Simulation summary

formula & space group & system & method & remark & electron effective mass [m_e] \\
\hline
InGa5Al2As8 & C2 & at 3 GPa & GLLB-SC & - & 0.09 \\
ScZrNO$_{2}$ & Imma, No. 74 & - & r²SCAN & - & 0.38 \\
GeIBr & C2/m, No. 12 & - & r2SCAN+rVV10 & - & 0.34 \\
BiTlF6 & Fm-3m & +2.4% uniaxial strain along [001], other dimensions held & GLLB-SC & doubtful: the differences between the cells may be largely numerical noise or rounding & 0.52 \\
LuSiO & R-3m, No. 166 & - & r²SCAN & doubtful & 0.81 \\
CH3Cl & P21/c & - & HISS+SOC & - & 2.42 \\
C16H24I4CuN2 & C2 & - & r2SCAN+D3(BJ) & doubtful & 8.25 \\
Pb$_{5}$MgSe$_{3}$S$_{3}$ & P4/mmm, No. 123 & - & r²SCAN & - & 0.30 \\
LiBa2O6I & Fm-3m & - & PBEsol & - & 0.59 \\
GaAlSTeSe & P1, No. 1 & -1.5% equibiaxial strain in (100), other strain components zero & rSCAN & - & 0.33 \\
PSF$_{3}$ & Pmn2$_{1}$, No. 31 & P = 4 GPa & r2SCAN+D3(BJ) & - & 0.66 \\
C$_{6}$H$_{3}$F$_{3}$ & C2/c, No. 15 & P = 3 GPa & rVV10 & - & 2.66 \\
Pb$_{2}$CdBeSe$_{4}$ & P3m1, No. 156 & - & r²SCAN & - & 0.76 \\
CdAg$_{2}$C$_{2}$O$_{6}$ & P-3, No. 147 & - & rev-vdW-DF2 & - & 0.53 \\
ScF$_{3}$ & P6$_{3}$/mmc, No. 194 & - & BEEF-vdW & doubtful & 4.24 \\
Ag2CuPO4 & P1 & -0.8% uniaxial strain along [001] & LAK & - & 0.86 \\
cubic spinel CdIn$_{2}$O$_{4}$ & - & P = 4 GPa & optB88-vdW & - & 0.17 \\
Li$_{4}$Sc$_{3}$InTe$_{8}$ & C2/m, No. 12 & - & HISS+SOC & - & 0.23 \\
C$_{6}$F$_{6}$ & P2$_{1}$/c, No. 14 & - & LDA & - & 0.65 \\
SiP2O6F2 & P-3 & -0.75% biaxial strain in the (0001) plane & LDA & - & 0.90 \\
Ge$_{6}$SnSi$_{3}$C$_{6}$ & Pm, No. 6 & +2% equibiaxial strain in (001), other strain components zero & r²SCAN & - & 0.29 \\
beta-acetonitrile (C$_{2}$H$_{3}$N) & - & P = 2 GPa & HSE06+D3 & - & 1.03 \\
PbGeSi$_{4}$N$_{8}$ & I-4, No. 82 & - & HSE06 & - & 0.43 \\
CrSBr & C2/m, No. 12 & - & rVV10 & - & 0.58 \\
KNaPH & P3m1, No. 156 & uniaxial strain ∥ [11-20]: +3% & BEEF-vdW & - & 0.25 \\
C$_{16}$H$_{11}$ISe & P1, No. 1 & - & rVV10 & doubtful & 2.12 \\
CaAl$_{2}$Te$_{4}$ & I422, No. 97 & - & PBEsol & - & 0.26 \\
PbHOBr & P6$_{3}$mc, No. 186 & - & r²SCAN & - & 0.47 \\
GeSb$_{4}$S$_{7}$ & P-3m1, No. 164 & - & GLLB-SC & - & 0.25 \\
C$_{10}$H$_{11}$NTe & P-1, No. 2 & P = 2 GPa & r2SCAN+D3(BJ) & - & 1.67 \\
SnS$_{2}$ & R-3m, No. 166 & P = 2 GPa & r²SCAN & - & 0.42 \\
MgScNO & Pbcm & at 6 GPa & TASK & - & 0.68 \\